First-principles data

We ran r2SCAN meta-GGA on the (0001) surface of Cs2HfF6 in P-3m1 and found that its CO adsorption energy E_ads from the exchange-correlation functional used in this trial is -0.127 eV and its bond length of adsorbed CO is 1.126 Å.
We ran r2SCAN+rVV10 on the Cs2TlInI6 (110) surface in Fm-3m, #225 and found that its CO adsorption energy E_ads from the exchange-correlation functional used in this trial is -0.206 eV and its bond length of adsorbed CO is 1.126 Å.
When the Rb3GdBr6 (10-1) surface in C2, #5 is calculated with r2SCAN+rVV10, the CO adsorption energy E_ads from the exchange-correlation functional used in this trial is -0.544 eV and the bond length of adsorbed CO is 1.123 Å.
When the InI (010) surface in Cmcm, #63 is calculated with r2SCAN+rVV10, the CO adsorption energy E_ads from the exchange-correlation functional used in this trial is -0.116 eV and the bond length of adsorbed CO is 1.129 Å.
When the MgHfBr6 (0001) surface in P-31c, #163 is calculated with r2SCAN+rVV10, the CO adsorption energy E_ads from the exchange-correlation functional used in this trial is -0.092 eV and the bond length of adsorbed CO is 1.126 Å.
We ran r2SCAN+rVV10 on the Cs2AgBiCl6 double perovskite (111) surface and found that its CO adsorption energy E_ads from the exchange-correlation functional used in this trial is -0.625 eV.
We ran r2SCAN+rVV10 on the Rb2MgBr4 (001) surface in I4/mmm, #139 and found that its CO adsorption energy E_ads from the exchange-correlation functional used in this trial is -0.207 eV and its bond length of adsorbed CO is 1.128 Å.
When the Ag2MoBr6 (0001) surface in R-3, #148 is calculated with r2SCAN+rVV10, the CO adsorption energy E_ads from the exchange-correlation functional used in this trial is -0.191 eV and the bond length of adsorbed CO is 1.129 Å.
When the (0001) surface of Cs4InI5 in R-3m is calculated with r2SCAN+rVV10, the CO adsorption energy E_ads from the exchange-correlation functional used in this trial is -0.241 eV and the bond length of adsorbed CO is 1.128 Å.
When the pseudobrookite CoTi2O5 (110) surface is calculated with r2SCAN meta-GGA, the CO adsorption energy E_ads from the exchange-correlation functional used in this trial is -0.80 eV, the H2O adsorption energy E_ads from the exchange-correlation functional used in this trial is -0.84 eV and the CO adsorption energy minus H2O adsorption energy with the DFT functional chosen for this attempt is 0.04 eV.
We ran r2SCAN+rVV10 on the (010) surface of Li2PdBr4 in Cmce and found that its CO adsorption energy E_ads from the exchange-correlation functional used in this trial is -0.308 eV and its bond length of adsorbed CO is 1.124 Å.
When the InSnBr3 (11-20) surface in R3c, #161 is calculated with r2SCAN+rVV10, the CO adsorption energy E_ads from the exchange-correlation functional used in this trial is -0.184 eV and the bond length of adsorbed CO is 1.125 Å.
We ran r2SCAN+rVV10 on the TlSn2Br5 (001) surface in I4/mcm, #140 and found that its CO adsorption energy E_ads from the exchange-correlation functional used in this trial is -0.17 eV.